Calculated properties

Crystal	Symmetry	System	Theory	Lowest optical phonon at the zone centre (negative if imaginary) [cm⁻¹]
Pd4AuCuSn2	Pmmm	-1.5% biaxial strain in the (001) plane	DFT (PBEsol)	54.58
BaCa2Al	Cmcm	-	HSE06 hybrid DFT	52.81
Ba2CoNi3P8	P-4m2	-	SevenNet-l3i5 (machine-learned potential)	59.45
Sr3Mg2Ag2Sb4	P-3m1	-	DFT (PBEsol)	41.35
MnCo4Al2Cd	Pmmm	-	PET-OMat-S (machine-learned potential)	71.34
AuAs3O8	C2/m	-	DFT (PBEsol)	-82.52
ScTi2MnO6	R3	-	SevenNet-l3i5 (machine-learned potential)	143.9
Zn3In2Se6	R3	-	MACE-MPA-0 (machine-learned potential)	43.64
InAlAs2	P3m1	-3% biaxial strain in the (11-20) plane	PET-OMAD-S (machine-learned potential)	43.79
Y3Te2Se2	C2/m	-	PET-OMat-S (machine-learned potential)	63.13
NbW4V5	P4/mmm	-	PET-OMat-S (machine-learned potential)	33.94
C12H6Se6	C2/c	at 8 GPa	rVV10	52.41